First-principles data

Formula  Space group  System  Method  Result
O2 S1 Se1 Sr2 Zn2  No. 156  T = 300 K  r2SCAN  lattice thermal conductivity κ$_{L}$ in the a direction 5.2 W m-1 K-1; phonon thermal conductivity along b 5.2 W m-1 K-1; lattice thermal conductivity κ$_{l}$ in the c direction 3.1 W m-1 K-1
Cu1 F6 Sn1  No. 15  T = 300 K  r2SCAN  cubic force at classical thermal amplitudes (% of harmonic) 20; four-phonon share of heat-carrying phonon scattering in per cent 10; percentage of lattice thermal conductivity from wave-like tunnelling 15